crystal; symmetry; case; expt.; theory; calculated band gap [eV]
rhombohedral ordered Mg0.25Zn0.75S0.75Se0.25; R3m, No. 160; on the lattice of CdZn3S3Se; -; HSE; 3.11
tetragonal Nb-Mo compound Nb5Mo3; P4/mmm, No. 123; +2% biaxial strain in the (100) plane; -; OFR2; 0.00
LaCu2BiO2Se2; P4mm; -; -; LC-ωPBE; 5.46
body-centered cubic Li; -; -1.2% uniaxial strain along [001]; unstrained Li (bcc, Im-3m): band gap 0 eV (a metal, no gap); HISS; 0.00